Calculated properties

Task: estimate the r2SCAN result for NiCaSi<sub>2</sub> (Cmcm).
Answer: N(E) within ~0.4 eV of E<sub>F</sub> 0.310 states/eV per atom